Computed values

## TaNb2CN2 [Imm2], (010) surface, 4.4 Å film
DFT-PBE results
remark: doubtful: it includes the strain energy of another functional's geometry
surface formation energy: 1.2 J m-2

## hexagonal close-packed nickel, (10-10) surface plane, 10.6 Å thick film
EAM (force field) results
surface formation energy: 1.8 J m-2
experiment: Ni (Fm-3m): mean surface energy 1.94 J/m² (at melting point, in vacuum, zero creep)

## ordered Ta0.5Nb0.5 [Cmmm], (010) surface plane, 9.3 Å thick film
DFT-PBEsol results
surface formation energy: 2.4 J m-2

## ZnTe [F-43m], (110) surface, 4.4 Å film
RPBE+D3(BJ) results
remark: doubtful: it includes the strain energy of another functional's geometry
surface formation energy: 0.6 J m-2
experiment: surface energy 0.56 J/m² ((110) face, fracture energy, fracture experiments)

## AsGaIn2N2 [P3m1], (11-20) surface plane, 7.2 Å thick film
PBE+D3(BJ) results
remark: doubtful: it includes the strain energy of another functional's geometry
surface formation energy: 0.7 J m-2

## NiFe [R-3m], (10-11) surface, 8.5 Å film
EAM (force field) results
surface formation energy: 1.7 J m-2

## chalcopyrite cadmium germanium arsenide, (110) surface plane, 8.6 Å thick film
SCAN results
remark: doubtful: it includes the strain energy of another functional's geometry
surface formation energy: 0.6 J m-2

## C14 Laves phase Co2Ta, (10-10) surface plane, 12.2 Å thick film
EAM (force field) results
surface formation energy: 2.3 J m-2

## C3Ta2Ti [I4/mmm], (110) surface plane, 8.8 Å thick film
DFT (LDA) results
remark: doubtful: it includes the strain energy of another functional's geometry
surface formation energy: 1.9 J m-2

## HfN [P63/mmc], (10-10) surface, 10.8 Å film
DFT-PBEsol results
surface formation energy: 2.5 J m-2

## MoTaW [Fmm2], (010) surface plane, 4.6 Å thick film
DFT-PBE results
surface formation energy: 2.8 J m-2

## In4GaAs2Sb3 [Cm], (010) surface, 6.7 Å film
DFT-PBEsol results
surface formation energy: 0.5 J m-2

## titanium monoxide (TiO) [P-6m2], (11-20) surface plane, 7.0 Å thick film
PBEsol+U results
remark: doubtful: it includes the strain energy of another functional's geometry
surface formation energy: 2.4 J m-2

## ordered Ge0.5Si0.5O2 [I41md], (110) surface plane, 4.3 Å thick film
DFT-PBE results
remark: doubtful: it includes the strain energy of another functional's geometry
surface formation energy: 0.7 J m-2

## L12 In3Y, (111) surface plane, 5.4 Å thick film
DFT-r2SCAN results
remark: doubtful: it includes the strain energy of another functional's geometry
surface formation energy: 0.8 J m-2

## Bi2MgO6 [P42/mnm], (100) surface plane, 7.3 Å thick film
LAK results
remark: doubtful: it includes the strain energy of another functional's geometry
surface formation energy: 1.2 J m-2

## matlockite PbFCl [P4/nmm], (100) surface, 4.0 Å film
DFT (LDA) results
surface formation energy: 0.3 J m-2

## Li2TaSbO6 [R-3], (11-20) surface, 7.8 Å film
MACE-MPA-0+D3(BJ) (machine-learned potential) results
surface formation energy: 1.6 J m-2

## gold (Au), (111) surface plane, 14.2 Å thick film
rSCAN results
remark: doubtful: it includes the strain energy of another functional's geometry
surface formation energy: 0.8 J m-2
experiment: Au (Fm-3m): mean surface energy 1.39 J/m² (at the melting point)

## TaMo [Cmmm], (010) surface, 9.2 Å film
DFT-PBEsol results
surface formation energy: 2.8 J m-2

## In3Sn2 [C2/m], (110) surface plane, 9.2 Å thick film
DFT-PBE results
surface formation energy: 0.3 J m-2

## PbSn2O3 [P21/m], (010) surface, 5.9 Å film
DFT-PBEsol results
surface formation energy: 0.5 J m-2

## AlB2-type scandium diboride, (11-20) surface plane, 7.8 Å thick film
PET-OMat-S (machine-learned potential) results
surface formation energy: 2.9 J m-2

## Cu5Ni [C2/m], (100) surface plane, 6.1 Å thick film
optB88-vdW results
surface formation energy: 1.6 J m-2